DFT results

With BEEF-vdW + harmonic transition-state theory on rescaled rev-vdW-DF2 geometries and vibrations, we obtain for the inward O diffusion step at the RuAl(110) surface terminated by Al and Ru (1.3 O atoms/nm², from its most stable site on the surface to that up to 2.15 Å deep) (remark: not checked against measurements) a lg(k/s⁻¹) at 200 °C of -10.2, a lg(k/s⁻¹) at 300 °C of -6.1 and a lg(k/s⁻¹) at 400 °C of -3.2.